Calculations on triclinic Ti4Ir2Ru intermetallic in P-1, No. 2 with r²SCAN yield a mean distance from Ru to its 8 nearest neighbours of 2.666 Å.